DFT results

isolated Mo adatom on Cu(100) with 25% Si in the top layer by transition-state theory on RPBE with r²SCAN+rVV10's prefactor (remark: not checked against measurements; the adatom is metastable, as it's lower once it enters or rearranges the surface; functionals disagree on its spin; the added element's arrangement is assumed) → surface-diffusion hop rate per path, lowest-barrier direction, 25 °C 0.00016 s⁻¹, surface-diffusion hop rate per path, lowest-barrier direction, 100 °C 0.32 s⁻¹, surface-diffusion hop rate per path, lowest-barrier direction, 250 °C 1800 s⁻¹, surface-diffusion hop rate per path, lowest-barrier direction, 400 °C 220000 s⁻¹
single W adatom on one layer of pseudomorphic Ag on Pt(111) by transition-state theory on PBEsol (remark: not checked against measurements; the added element's arrangement is assumed; only a scale, as the barrier is under 3 kT) → surface-diffusion hop rate per path, lowest-barrier direction, 25 °C 1.4e+11 s⁻¹, surface-diffusion hop rate per path, lowest-barrier direction, 100 °C 2.2e+11 s⁻¹, surface-diffusion hop rate per path, lowest-barrier direction, 250 °C 3.6e+11 s⁻¹, surface-diffusion hop rate per path, lowest-barrier direction, 400 °C 4.7e+11 s⁻¹
a single Mo adatom on Ru(0001) with Mo in a quarter of its top layer by transition-state theory on PBEsol with r²SCAN+rVV10's prefactor (remark: not checked against measurements; the added element's arrangement is assumed) → surface-diffusion hop rate per path, lowest-barrier direction, 25 °C 0.00010 s⁻¹, surface-diffusion hop rate per path, lowest-barrier direction, 100 °C 0.22 s⁻¹, surface-diffusion hop rate per path, lowest-barrier direction, 250 °C 1400 s⁻¹, surface-diffusion hop rate per path, lowest-barrier direction, 400 °C 170000 s⁻¹
Rh/W(211) (single adatom) by transition-state theory on r²SCAN+rVV10 with PBEsol's prefactor (remark: this method missed its lab check on barriers; the program warned about an electronic state; the slab's magnetism may be an artefact) → surface-diffusion hop rate per path, lowest-barrier direction, 25 °C 1500 s⁻¹, surface-diffusion hop rate per path, lowest-barrier direction, 100 °C 100000 s⁻¹, surface-diffusion hop rate per path, lowest-barrier direction, 250 °C 1.2e+07 s⁻¹, surface-diffusion hop rate per path, lowest-barrier direction, 400 °C 1.8e+08 s⁻¹
adsorbed Cl monomer on graphene by transition-state theory on r²SCAN+rVV10 (remark: this method missed its lab check on barriers; only a scale, as the barrier is under 3 kT) → surface-diffusion hop rate per path, lowest-barrier direction, 25 °C 5e+11 s⁻¹, surface-diffusion hop rate per path, lowest-barrier direction, 100 °C 5.5e+11 s⁻¹, surface-diffusion hop rate per path, lowest-barrier direction, 250 °C 6.1e+11 s⁻¹, surface-diffusion hop rate per path, lowest-barrier direction, 400 °C 6.4e+11 s⁻¹
Al_1 on clean NiAl(110) by transition-state theory on RPBE with r²SCAN+rVV10's prefactor (remark: the same calculation in r2SCAN+rVV10 missed its lab check on barriers; the prefactor is assumed, and may be tenfold off) → surface-diffusion hop rate per path, lowest-barrier direction, 25 °C 3.5e+08 s⁻¹, surface-diffusion hop rate per path, lowest-barrier direction, 100 °C 2.3e+09 s⁻¹, surface-diffusion hop rate per path, lowest-barrier direction, 250 °C 2e+10 s⁻¹, surface-diffusion hop rate per path, lowest-barrier direction, 400 °C 6.4e+10 s⁻¹
a single H adatom on Co(0001) by transition-state theory on RPBE (remark: the same calculation in r2SCAN+rVV10 missed its lab check on barriers; only a scale, as the barrier is under 3 kT) → surface-diffusion hop rate per path, lowest-barrier direction, 400 °C 1.2e+12 s⁻¹
Ru/Rh(100) (single adatom) by transition-state theory on RPBE with r²SCAN+rVV10's prefactor (remark: the same calculation in r2SCAN+rVV10 missed its lab check on barriers; functionals disagree on its spin) → surface-diffusion hop rate per path, lowest-barrier direction, 25 °C 0.00047 s⁻¹, surface-diffusion hop rate per path, lowest-barrier direction, 100 °C 0.68 s⁻¹, surface-diffusion hop rate per path, lowest-barrier direction, 250 °C 2800 s⁻¹, surface-diffusion hop rate per path, lowest-barrier direction, 400 °C 280000 s⁻¹